We ran MACE-MPA-0 (machine-learned potential) on Pb7Se4Te3 [R3m] and found that its B_0 is 41 GPa.
When monoclinic BiSb3S6 [No. 8] (at 1.5 GPa) is calculated with rVV10, the softest optical mode frequency at q = 0 (negative if unstable) is 49.51 cm⁻¹.
When triclinic Au4Se4BrCl3 [No. 1] is calculated with PET-OMAD-S+D3(BJ) (machine-learned potential), the B_0 is 27 GPa.
We ran DFT (LDA) on LaNiBi2 [P4/nmm] (on the lattice of LaPdBi2) and found that its density of states N(E) averaged over approximately E_F ± 0.2 eV is 0.727 states/eV per atom.
We ran SevenNet-0 (machine-learned potential) on tetragonal Mo5V3 [No. 123] (-0.5% biaxial strain in the (001) plane) and found that its softest optical mode frequency at q = 0 (negative if unstable) is 46.59 cm⁻¹.
When MoRu2Ni [P-6m2] (at 4.5 GPa) is calculated with r2SCAN+rVV10, the density of states N(E) averaged over approximately E_F ± 0.2 eV is 1.222 states/eV per atom and the average Fermi velocity is 3.310 10⁵ m/s.
When rhombohedral LaLiS2 [No. 166] is calculated with TASK, the theoretical energy band gap is 3.35 eV.
We ran DD-PBE0+SOC on rhombohedral WYN3 [No. 161] (-1% uniaxial strain along [11-20]) and found that its theoretical minimum direct band gap is 2.052 eV.
We ran DFT-PBEsol on rhombohedral Ga3InSb2As2 [No. 160] and found that its density of states N(E) averaged over approximately E_F ± 0.2 eV is 0.035 states/eV per atom, its G_VRH is 31.02 GPa, its E_VRH is 78.49 GPa, its elastic stiffness c11 is 101.6 GPa, its elastic stiffness c12 is 35.15 GPa and its elastic stiffness c13 is 28.87 GPa.
When orthorhombic Ca3BaS4 [No. 65] (+3% shear strain between [001] and [100]) is calculated with DFT-PBEsol, the softest optical mode frequency at q = 0 (negative if unstable) is 85.53 cm⁻¹, the mean clamped-ion dielectric constant is 5.226 and the zero-frequency electronic refractive index (directional average) is 2.286.
We ran DFT-HSE06 on Sn2Ge3S2Se3 [R3m] (-0.75% uniaxial strain along [0001]) and found that its theoretical energy band gap is 0.29 eV.
We ran DFT-HSE06 on tetragonal GaKMg2S4 [No. 121] and found that its ΔE_f is -1.27 eV/atom.
We ran DFT-PBEsol on tetragonal SnGaCuSe4 [No. 82] (on the lattice of CuAlSnSe4) (remark: without LO-TO splitting) and found that its highest-frequency Γ mode without LO–TO splitting is 241 cm⁻¹.
We ran PBEsol+DMFT on tetragonal ZnNiIrMo [No. 119] and found that its theoretical energy band gap is 0.00 eV.
When hexagonal AuBaSi [No. 187] is calculated with HSEsol, the theoretical energy band gap is 0.00 eV.
When SrIrCoB2 [I-4m2] is calculated with vdW-DF3-opt2, the V/N is 14.8 Å³ per atom.
When rhombohedral CuNi2Co [No. 166] is calculated with DFT-HSE06, the net magnetic moment μ is 0.89 μ_B/atom.
We ran MS-PBEl on monoclinic SiSn [No. 15] and found that its V/N is 27.0 Å³ per atom.
When trigonal TiSi2O6 [No. 162] is calculated with DFT-HSE06, the theoretical energy band gap is 3.82 eV.
We ran revTPSS on tetragonal Al5P4As [No. 119] and found that its V/N is 21.0 Å³ per atom.
When trigonal Nb5Ta4 [No. 164] is calculated with PBEsol+DMFT, the maximum long-time d-shell magnetic moment in the paramagnetic phase is 0.143 μB, the maximum instantaneous local moment of a d shell is 1.737 μB and the quasiparticle mass renormalization is 1.067.
We ran DD-RSH-CAM on Cs2FBr [R-3m] and found that its theoretical energy band gap is 7.65 eV.
When monoclinic NaHClBr [No. 8] is calculated with DFT-PBEsol, the ΔE_f is -1.12 eV/atom.
When Ca2PtN2 [I4/mmm] is calculated with DFT-HSE06, the density of states N(E) averaged over approximately E_F ± 0.2 eV is 0.573 states/eV per atom.
When monoclinic ZnBeS2 [No. 8] is calculated with r2SCAN+D3(BJ)-ATM, the m_e* is 0.40 mₑ.
We ran DFT-r2SCAN on orthorhombic RhPt3Mo4 [No. 35] and found that its electron-phonon coupling constant λ is 0.350 and its electron mean free path (EMFP) at 300 K is 8.861 nm.
We ran DFT-PBEsol on rhombohedral LaNaTe2 [No. 166] and found that its ΔE_f is -1.36 eV/atom.
When Ti2Cr [Cmcm] (+2.4% uniaxial strain along [010]) is calculated with DFT-PBEsol, the softest optical mode frequency at q = 0 (negative if unstable) is 117.1 cm⁻¹.
We ran DFT (LDA) on half-Heusler IrHfSb and found that its softest optical mode frequency at q = 0 (negative if unstable) is 165.8 cm⁻¹.
We ran DFT-r2SCAN on monoclinic GaAl3Se2S2 [No. 6] (remark: doubtful: it includes the strain energy of another functional's geometry) and found that its Ga2SeS–Al2SeS mixing energy (P2/m endmembers as reference) is -10.96 meV/atom.
We ran MACE-MPA-0 (machine-learned potential) on orthorhombic AlRu2Sc2 [No. 71] (on the lattice of Sc2Co2Al) (remark: without LO-TO splitting) and found that its highest-frequency Γ mode without LO–TO splitting is 452 cm⁻¹.
We ran DFT-HSE06 on TaIrCo [P63/mmc] and found that its B_0 is 312 GPa.